* MgCN₂ (010) surface [#62], 4.9-Å-thick slab: DFT (r2SCAN) ionization energy 5.33 eV